{"formula": "alpha-Al2O3", "sg": "R-3c", "case": "interstitial C, in its lowest form at each charge", "xc": "HSE06", "remark": "a doubtful state; the supercell may bias an open shell's anisotropy; not checked against measurements", "strain derivative of the defect formation energy, dE_f/dε, for biaxial tension in the (001) plane, q = -1, EF at the VBM [meV/%]": -489, "dE_f/dε for uniaxial stress ∥ [100] (ε > 0 in tension, q = -1, EF = E_VBM, min. over orientations) [meV/%]": -216, "upper limit over orientations of the formation energy vs. tensile strain slope, uniaxial stress along [100], charge -1, Fermi energy at the valence band edge [meV/%]": -116}